Calculated properties

DFT-HSE06 run on Ta2NbCN2 [Cm, monoclinic] finished: density of electronic states g(E) within roughly 0.4 eV on either side of the Fermi level = 0.350 states/eV per atom
DFT-r2SCAN run on Mn3Fe4 [I4/mmm], (001) surface, 9.8 Å film finished: surface energy σ = 0.89 J m⁻²
DFT (LDA) run on platinum sesquisulfide (Pt2S3) [R-3m, rhombohedral], neutral V_S center (site 3 of 3), 40-atom cell, Pt-rich growth conditions (remark: doubtful: it includes the strain energy of another functional's geometry) finished: formation enthalpy = 1.45 eV
HISS run on HfV2SnS8 [Pm], sheet, 1 layer finished: VBM depth below vacuum = 6.94 eV